Simulation summary

GaGeBr (No. 63) | r²SCAN | bulk modulus K: 18 GPa
InAsSe (No. 62) | r2SCAN+rVV10 | bulk modulus K: 23 GPa
Ba2IrAu (P21/m) | r²SCAN | bulk modulus K: 38 GPa
1T-cobalt ditelluride | r2SCAN+rVV10 | bulk modulus K: 54 GPa